With BEEF-vdW, we obtain for Pt_Hf^{0} (next to 1 S and 5 Se) in a sheet of Pt3Hf2S7Se3 (30-atom cell) (remark: doubtful) an E_vac − E_VBM of 5.90 eV.